Task: estimate the PET-OMat-S (machine-learned potential) result for TiTaSiGe in Pmm2.
Answer: modulus of rigidity (Hill average) 51.89 GPa, Young's modulus E in the Hill approximation 138.7 GPa, Poisson's ratio (Hill) 0.337, longitudinal acoustic velocity (polycrystalline average) 4.990 km s⁻¹, speed of sound (shear waves, polycrystal) 2.475 km s⁻¹ and Debye temperature derived from elastic moduli 327.2 K

Task: estimate the PBEsol result for cubic perovskite lanthanum aluminate (remark: doubtful).
Answer: directionally averaged hole effective mass (harmonic mean) 0.882 mₑ